Calculated properties

Compound & Symmetry & Case & Theory & VBM depth below vacuum [eV] \\
\hline
Ba-Pt-Pd compound Ba$_{2}$PtPd & P2$_{1}$/m & (010) surface plane, 6.9 Å thick film & DFT (r2SCAN) & 2.6 \\
BaSe$_{2}$Te & C2/c & (001) surface plane, 14.4 Å thick film & MGGAC & 5.4 \\